First-principles data

Compound & Symmetry & Method & Result \\
\hline
La2Au4SnBi & #164 & r2SCAN meta-GGA & average partial charge on lanthanum by Bader partitioning 1.68 e; average partial charge on gold by Bader partitioning -0.85 e; average partial charge on tin by Bader partitioning 0.11 e; average partial charge on bismuth by Bader partitioning -0.06 e \\
Pb2UCl8 & #12 & r2SCAN+rVV10 & average partial charge on lead by Bader partitioning 1.38 e; average partial charge on uranium by Bader partitioning 2.40 e; average partial charge on chlorine by Bader partitioning -0.65 e \\
BaIrB & #64 & r2SCAN meta-GGA & average partial charge on barium by Bader partitioning 1.26 e; average partial charge on iridium by Bader partitioning -1.16 e; average partial charge on boron by Bader partitioning -0.10 e \\
Ba3Ca2Au2 & C2/m & r2SCAN meta-GGA & average partial charge on barium by Bader partitioning 0.93 e; average partial charge on calcium by Bader partitioning 0.74 e; average partial charge on gold by Bader partitioning -2.13 e \\
ZnAl2I8 & #12 & r2SCAN+rVV10 & average partial charge on zinc by Bader partitioning 0.90 e; average partial charge on aluminum by Bader partitioning 2.19 e; average partial charge on iodine by Bader partitioning -0.66 e \\
Li8Pb2Mn2O11 & #1 & r2SCAN+U & average partial charge on lithium by Bader partitioning 0.90 e; average partial charge on lead by Bader partitioning 1.64 e; average partial charge on manganese by Bader partitioning 1.93 e; average partial charge on oxygen by Bader partitioning -1.30 e \\
SnNb(PO4)3 & #161 & r2SCAN meta-GGA & average partial charge on tin by Bader partitioning 2.84 e; average partial charge on niobium by Bader partitioning 3.03 e; average partial charge on phosphorus by Bader partitioning 3.93 e; average partial charge on oxygen by Bader partitioning -1.47 e \\
CrFeRh6 & #123 & r2SCAN meta-GGA & average partial charge on chromium by Bader partitioning 1.04 e; average partial charge on iron by Bader partitioning 0.77 e; average partial charge on rhodium by Bader partitioning -0.30 e \\
Ti2Rh5Ge & Pbam & r2SCAN meta-GGA & average partial charge on titanium by Bader partitioning 1.56 e; average partial charge on rhodium by Bader partitioning -0.67 e; average partial charge on germanium by Bader partitioning 0.25 e \\
C7H7Cl2CuN7 & #2 & r2SCAN+rVV10 & average partial charge on copper by Bader partitioning 1.08 e; average partial charge on carbon by Bader partitioning 0.23 e; average partial charge on nitrogen by Bader partitioning -0.32 e; average partial charge on hydrogen by Bader partitioning 0.12 e; average partial charge on chlorine by Bader partitioning -0.66 e \\
PbGe2Cl6 & C2/c & r2SCAN+rVV10 & average partial charge on lead by Bader partitioning 1.32 e; average partial charge on germanium by Bader partitioning 1.16 e; average partial charge on chlorine by Bader partitioning -0.61 e \\
K4MgU3N8 & R-3m & r2SCAN meta-GGA & average partial charge on potassium by Bader partitioning 0.78 e; average partial charge on magnesium by Bader partitioning 1.73 e; average partial charge on uranium by Bader partitioning 2.48 e; average partial charge on nitrogen by Bader partitioning -1.54 e \\
HgCdRe2O8 & C2/m & r2SCAN+rVV10 & average partial charge on mercury by Bader partitioning 0.05 e; average partial charge on cadmium by Bader partitioning 1.54 e; average partial charge on rhenium by Bader partitioning 2.95 e; average partial charge on oxygen by Bader partitioning -0.94 e \\
AgAu4In & Cmmm & r2SCAN meta-GGA & average partial charge on silver by Bader partitioning 0.26 e; average partial charge on gold by Bader partitioning -0.29 e; average partial charge on indium by Bader partitioning 0.91 e \\
TaNi2Cu & #139 & r2SCAN meta-GGA & average partial charge on tantalum by Bader partitioning 1.29 e; average partial charge on nickel by Bader partitioning -0.50 e; average partial charge on copper by Bader partitioning -0.30 e \\
PdPt2Be3 & #164 & r2SCAN meta-GGA & average partial charge on palladium by Bader partitioning -1.03 e; average partial charge on platinum by Bader partitioning -1.90 e; average partial charge on beryllium by Bader partitioning 1.61 e \\
C6H22BiCl6N3O & #2 & r2SCAN+rVV10 & average partial charge on nitrogen by Bader partitioning -1.12 e; average partial charge on hydrogen by Bader partitioning 0.27 e; average partial charge on bismuth by Bader partitioning 1.74 e; average partial charge on carbon by Bader partitioning 0.19 e; average partial charge on oxygen by Bader partitioning -1.22 e; average partial charge on chlorine by Bader partitioning -0.69 e \\
Y4COS2 & #10 & r2SCAN meta-GGA & average partial charge on yttrium by Bader partitioning 1.78 e; average partial charge on carbon by Bader partitioning -2.40 e; average partial charge on oxygen by Bader partitioning -1.58 e; average partial charge on sulfur by Bader partitioning -1.57 e \\
CsCuCl3 & C2/c & r2SCAN+U+rVV10 & average partial charge on cesium by Bader partitioning 0.88 e; average partial charge on copper by Bader partitioning 1.02 e; average partial charge on chlorine by Bader partitioning -0.63 e \\
ZrMnRh2 & #225 & r2SCAN meta-GGA & average partial charge on zirconium by Bader partitioning 1.71 e; average partial charge on manganese by Bader partitioning 0.68 e; average partial charge on rhodium by Bader partitioning -1.19 e \\
C6H4F3N & #19 & r2SCAN+rVV10 & average partial charge on carbon by Bader partitioning 0.36 e; average partial charge on hydrogen by Bader partitioning 0.29 e; average partial charge on nitrogen by Bader partitioning -1.23 e; average partial charge on fluorine by Bader partitioning -0.69 e \\
Cs2RbTlI4 & #10 & r2SCAN+rVV10 & average partial charge on cesium by Bader partitioning 0.81 e; average partial charge on rubidium by Bader partitioning 0.82 e; average partial charge on thallium by Bader partitioning 0.61 e; average partial charge on iodine by Bader partitioning -0.76 e \\
CoRhSe4 & #14 & r2SCAN meta-GGA & average partial charge on cobalt by Bader partitioning 0.60 e; average partial charge on rhodium by Bader partitioning 0.29 e; average partial charge on selenium by Bader partitioning -0.22 e \\
BaNiGe3 & #107 & r2SCAN meta-GGA & average partial charge on barium by Bader partitioning 1.21 e; average partial charge on nickel by Bader partitioning -0.33 e; average partial charge on germanium by Bader partitioning -0.29 e \\
Y2Te & #62 & r2SCAN+rVV10 & average partial charge on yttrium by Bader partitioning 0.89 e; average partial charge on tellurium by Bader partitioning -1.78 e \\
ThNi2P2 & P4/nmm & r2SCAN meta-GGA & average partial charge on thorium by Bader partitioning 1.90 e; average partial charge on nickel by Bader partitioning -0.12 e; average partial charge on phosphorus by Bader partitioning -0.83 e \\
Ti3Ru4Zn & P4/mmm & r2SCAN meta-GGA & average partial charge on titanium by Bader partitioning 1.45 e; average partial charge on ruthenium by Bader partitioning -1.14 e; average partial charge on zinc by Bader partitioning 0.24 e \\
TlMnRuO6 & #149 & r2SCAN meta-GGA & average partial charge on thallium by Bader partitioning 1.73 e; average partial charge on manganese by Bader partitioning 2.00 e; average partial charge on ruthenium by Bader partitioning 2.15 e; average partial charge on oxygen by Bader partitioning -0.98 e \\
YMgInAl & #47 & r2SCAN meta-GGA & average partial charge on yttrium by Bader partitioning 1.33 e; average partial charge on magnesium by Bader partitioning 1.36 e; average partial charge on indium by Bader partitioning -1.51 e; average partial charge on aluminum by Bader partitioning -1.18 e \\
Ir2Zn3Sn2 & #194 & r2SCAN meta-GGA & average partial charge on iridium by Bader partitioning -1.31 e; average partial charge on zinc by Bader partitioning 0.41 e; average partial charge on tin by Bader partitioning 0.69 e \\
AlB2-type MoB2 & - & r2SCAN meta-GGA & average partial charge on molybdenum by Bader partitioning 1.04 e; average partial charge on boron by Bader partitioning -0.52 e \\
La4RhAg & #216 & r2SCAN meta-GGA & average partial charge on lanthanum by Bader partitioning 0.80 e; average partial charge on rhodium by Bader partitioning -1.94 e; average partial charge on silver by Bader partitioning -1.21 e \\